Simulation summary

* In7P2As5 (space group R3m), neutral As-on-P antisite (site 2 of 2), 42-atom cell, from the pure elements: MACE-MPA-0 (machine-learned potential) defect formation energy -0.11 eV
* ordered In0.8Al0.2As (space group Cm), neutral As-site vacancy (VAs) (site 1 of 5), 30-atom simulation cell, with respect to the elemental phases: r2SCAN (remark: doubtful) defect formation energy 3.14 eV
* Ti2SSe3 (space group P3m1), neutral H interstitial, 24-atom cell, from the pure elements: MACE-MPA-0 (machine-learned potential) (remark: doubtful: it includes the strain energy of another functional's geometry) defect formation energy 0.55 eV
* tungsten molybdenum silicide W2MoSi6 (space group C222), neutral Mo-site vacancy (VMo), 36-atom simulation cell, with respect to the elemental phases: PBE defect formation energy 2.57 eV
* barium strontium oxide BaSr2O3 (space group P-3m1), neutral O-site vacancy (VO) (next to 6 Sr), 24-atom simulation cell, with respect to the elemental phases: PBE (remark: doubtful: it includes the strain energy of another functional's geometry) defect formation energy 6.46 eV
* nickel platinum silicide Ni3PtSi4 (space group Pm), neutral Pt-on-Ni antisite (PtNi) (site 3 of 3), 32-atom simulation cell, with respect to the elemental phases: MACE-MPA-0 (machine-learned potential) defect formation energy -0.35 eV
* Cd6Se5Te (space group P3m1), neutral Te-on-Se antisite (TeSe) (site 5 of 5), 36-atom simulation cell, with respect to the elemental phases: optB86b-vdW (remark: doubtful: it includes the strain energy of another functional's geometry) defect formation energy 0.53 eV
* BiSb3SeTe5 (space group Cm), neutral Sb-site vacancy (VSb) (site 3 of 3), 30-atom simulation cell, with respect to the elemental phases: PBE+D3(BJ) defect formation energy 1.95 eV